According to r²SCAN+U, MnPtGeO6 (P-31c) (at 600 K) has a median mean free path of heat-carrying phonons of 20 nm, a median group velocity of heat-carrying phonons of 3.4 km s⁻¹ and a median τ of heat-carrying phonons of 5.6 ps.
At the r²SCAN+rVV10 level, Rb2SiAs2 (Ibam) shows an average volume per atom of 31.7 Å3/atom.
At the r²SCAN+rVV10 level, Rb2AgBr3 (Pnma) shows an upper limit of the phonon spectrum of 150 1/cm, a highest zone-center longitudinal optical phonon frequency of 150 1/cm, a mean vibrational frequency of 80 1/cm, a TD derived from the average phonon frequency of 154 K, a largest gap in the vibrational density of states (VDOS) of 0 1/cm and an energy of zero-point lattice vibrations of 14.9 meV/atom.
According to r2SCAN, ordered Ge0.4375Si0.5625 (Pm) (remark: signs depend on the cell's orientation) has a piezoelectric constant e31 of 0.00 C/m2, a piezoelectric constant e32 of 0.00 C/m2, a piezoelectric constant e33 of 0.00 C/m2 and a piezoelectric constant e35 of 0.00 C/m2.
According to r2SCAN, FeTh2Se5 (C2/c) (at 600 K) has a median mean free path of heat-carrying phonons of 9.6 nm, a median group velocity of heat-carrying phonons of 1.9 km s⁻¹ and a median τ of heat-carrying phonons of 4.1 ps.
At the r2SCAN level, Li3Al(BO3)2 (P-1) (at 600 K) shows a frequency at 50% cumulative lattice thermal conductivity for 100 nm grains of 87 1/cm and a frequency at 90% cumulative lattice thermal conductivity for 100 nm grains of 432 1/cm.
At the HSE06 + SOC level, free holes in beta-KSiH3 shows a peak relaxation-time-normalized power factor at 300 K of 13 ×10¹⁰ W/(m K² s), a peak relaxation-time-normalized power factor at 600 K of 26 ×10¹⁰ W/(m K² s) and a peak relaxation-time-normalized power factor at 900 K of 34 ×10¹⁰ W/(m K² s).
According to r²SCAN+rVV10, CrAsSe3 (Pnma) (at 600 K) has a median mean free path of heat-carrying phonons of 7.0 nm, a median group velocity of heat-carrying phonons of 1.7 km s⁻¹ and a median τ of heat-carrying phonons of 4.0 ps.